DFT results

r²SCAN run on Ca4As2S (I-42d) finished: electric field gradient Vzz at Ca = -1.85 ×10²¹ V/m², calcium electric field gradient (EFG) asymmetry parameter = 0.10, Ca NQCC (absolute value) = 1.82 MHz, highest nuclear quadrupole resonance frequency of calcium = 0.390 MHz, electric field gradient Vzz at As = 4.91 ×10²¹ V/m², arsenic electric field gradient (EFG) asymmetry parameter = 0.67
r²SCAN run on Na6Ge2S7 (C2/c) finished: electric field gradient Vzz at Ge = 5.29 ×10²¹ V/m², germanium electric field gradient (EFG) asymmetry parameter = 0.28, Ge NQCC (absolute value) = 25.1 MHz, highest nuclear quadrupole resonance frequency of germanium = 4.16 MHz
r²SCAN+rVV10 run on Ra3ThS7 (Imm2) finished: electric field gradient Vzz at Th = -13.1 ×10²¹ V/m², thorium electric field gradient (EFG) asymmetry parameter = 0.42, Th NQCC (absolute value) = 984 MHz, highest nuclear quadrupole resonance frequency of thorium = 286 MHz
r²SCAN run on CuAmOS (P4/nmm) finished: electric field gradient Vzz at Cu = 0.59 ×10²¹ V/m², copper electric field gradient (EFG) asymmetry parameter = 0.00, Cu NQCC (absolute value) = 3.15 MHz, highest nuclear quadrupole resonance frequency of copper = 1.57 MHz, electric field gradient Vzz at O = -0.14 ×10²¹ V/m², oxygen electric field gradient (EFG) asymmetry parameter = 0.00
r²SCAN run on Ti6RhSe2 (P-62m) finished: electric field gradient Vzz at Rh = 16.0 ×10²¹ V/m², rhodium electric field gradient (EFG) asymmetry parameter = 0.00, electric field gradient Vzz at Se = -4.01 ×10²¹ V/m², selenium electric field gradient (EFG) asymmetry parameter = 0.00
r²SCAN+rVV10 run on HfBr4 (P2/c) finished: electric field gradient Vzz at Hf = -8.01 ×10²¹ V/m², hafnium electric field gradient (EFG) asymmetry parameter = 0.43, Hf NQCC (absolute value) = 653 MHz, highest nuclear quadrupole resonance frequency of hafnium = 137 MHz
r²SCAN+U run on CaFe2F10 (Pc) finished: electric field gradient Vzz at Ca = -0.65 ×10²¹ V/m², calcium electric field gradient (EFG) asymmetry parameter = 0.27, Ca NQCC (absolute value) = 0.645 MHz, highest nuclear quadrupole resonance frequency of calcium = 0.137 MHz
r²SCAN run on Eu3MnAlS7 (P63) finished: electric field gradient Vzz at Mn = -0.15 ×10²¹ V/m², manganese electric field gradient (EFG) asymmetry parameter = 0.00, Mn NQCC (absolute value) = 1.20 MHz, highest nuclear quadrupole resonance frequency of manganese = 0.359 MHz, electric field gradient Vzz at Al = -0.35 ×10²¹ V/m², aluminum electric field gradient (EFG) asymmetry parameter = 0.00
r²SCAN run on Sc5In2Si (I4/mcm) finished: electric field gradient Vzz at In = 7.68 ×10²¹ V/m², indium electric field gradient (EFG) asymmetry parameter = 0.35, In NQCC (absolute value) = 143 MHz, highest nuclear quadrupole resonance frequency of indium = 23.6 MHz, electric field gradient Vzz at Si = 4.27 ×10²¹ V/m², silicon electric field gradient (EFG) asymmetry parameter = 0.00
r²SCAN run on Sc3ZrGa12 (P4/mmm) finished: electric field gradient Vzz at Zr = -0.96 ×10²¹ V/m², zirconium electric field gradient (EFG) asymmetry parameter = 0.00, Zr NQCC (absolute value) = 4.09 MHz, highest nuclear quadrupole resonance frequency of zirconium = 1.23 MHz
r²SCAN run on Hf3ZrCN3 (Pm-3m) finished: electric field gradient Vzz at N = -0.30 ×10²¹ V/m², nitrogen electric field gradient (EFG) asymmetry parameter = 0.00, N NQCC (absolute value) = 0.148 MHz, highest nuclear quadrupole resonance frequency of nitrogen = 0.111 MHz
r²SCAN+U run on FrScCr2O8 (P-3) finished: electric field gradient Vzz at Cr = -0.097 ×10²¹ V/m², chromium electric field gradient (EFG) asymmetry parameter = 0.00, Cr NQCC (absolute value) = 0.352 MHz, highest nuclear quadrupole resonance frequency of chromium = 0.176 MHz